Formula, Case, Method, Remark, log10 k_f(200 °C) in s⁻¹, log10 k_f(300 °C) in s⁻¹, log10 k_f(400 °C) in s⁻¹, "log10(s_r) at 300 °C, with s_r the reactive sticking coefficient without blocking by the layer"
reaction MoH2Cp2* → MoH2(cyclo[CCHCHCHCH])(Cp)* + H* on Si-terminated tetragonal MoSi2(112) precovered with 4.8 CH3 per nm², A = 1.65 nm², harmonic transition-state theory on optB88-vdW//rev-vdW-DF2, "the same calculation in rev-vdW-DF2 missed its lab check on clean surfaces' barriers; may be too fast, as any rise to the separated fragments isn't counted", -5.1, -2.2, -0.2, -14.5